Formula & Symmetry & Case & Method & Remark & Effective mass of electrons [m_e] \\
\hline
InScGaAlO6 & R3, No. 146 & +0.75% axial strain in the [0001] direction & DFT-PBEsol & - & 0.34 \\
Na2TaNbO6 & Pmm2 & - & LAK & doubtful & 0.51 \\
monoclinic HfO2 & P21/c & -1% biaxial strain in the (001) plane & DFT-PBEsol & - & 1.44 \\
Ga4Al3As7 & Cm, No. 8 & ordering with Cm symmetry, 48% of pairs unlike & DFT-PBE & - & 0.05 \\
LuScTa2O8 & C2 & -2% biaxial strain in the (001) plane & DFT-PBE & doubtful & 1.44 \\
MgMoO4 & I4_1/amd, No. 141 & - & DFT (LDA) & - & 1.50 \\
GeSi7C8 & R3m & - & GFN1-xTB (tight binding) & - & 0.62 \\
Ba2TiPbO6 & Amm2 & - & LDA+U & - & 0.42 \\
HfZrSe4 & P-4m2 & - & GLLB-SC & - & 0.47 \\
cubic double perovskite Sr2AlSbO6 & - & - & DFT-r2SCAN & - & 0.32 \\
ordered Ge0.5Si0.5O2 & Imm2, No. 44 & at a pressure of 7.5 GPa & DFT-r2SCAN & - & 0.58 \\
Na2GeO3 & Cmc21 & +1.5% biaxial strain in the (001) plane & r²SCAN+D3(BJ) & - & 0.43 \\
AlB7N8 & Cm, No. 8 & at a pressure of 4 GPa & r²SCAN+D3(BJ) & - & 1.52 \\
HfPtS4 & P2/m, No. 10 & - & PBE+D3(BJ) & - & 0.43 \\
K2SeBr6 & Fm-3m, No. 225 & (001) plane strained biaxially by +0.5% & DFT-PBEsol & - & 0.31 \\
Li3Cl2Br & P-6m2, No. 187 & - & DFT-PBEsol & - & 0.46 \\
ordered Ge0.25Si0.75 & Cm, No. 8 & -0.5% axial strain in the [100] direction & DFT (LDA) & - & 0.27 \\
Ca2LuTaO6 & P4/mmm & - & rev-vdW-DF2 & doubtful & 0.46 \\
HfGe4SiN8 & R3m & - & GLLB-SC & - & 0.22 \\
Ge3Si3N8 & Imm2 & +0.75% biaxial strain in the (100) plane & DFT-r2SCAN & - & 0.37 \\
GeSc2Te4 & I-4m2, No. 119 & - & DFT-r2SCAN & - & 0.45 \\
ordered Si0.5Ge2.5N4 & Pm, No. 6 & - & DFT-PBE & - & 0.28 \\
β-NaS & - & (11-20) in-plane biaxial strain of +3%, no out-of-plane cell relaxation & DFT-PBE & - & 0.47 \\
SnSi5Ge6 & C2, No. 5 & (010) plane strained biaxially by +2% & GFN1-xTB (tight binding) & doubtful: the gap is so narrow that the bands may be inverted & 0.38 \\
NaBiSSe & R3m & - & revPBE+D3(BJ) & - & 0.21 \\
TiSi2O6 & C222 & at 3 GPa & DFT-PBEsol & doubtful & 2.72 \\
WMoS2Se2 & P-6m2 & - & DFT (LDA) & - & 0.61 \\
Zn2SnSiO6 & R3, No. 146 & (0001) plane strained biaxially by +2.4% & mBJ & - & 0.35 \\
ordered ZnSe0.5Te0.5 & P3m1, No. 156 & - & DFT-PBE & - & 0.08 \\
AlBAs2 & I212121 & -2% uniaxial strain along [001] & DFT-PBEsol & - & 0.34 \\
In4Te5O & Cm & - & mBJ & - & 0.23 \\
2H-WSe2 & P6_3/mmc, No. 194 & - & PBE+D3(BJ) & - & 0.45 \\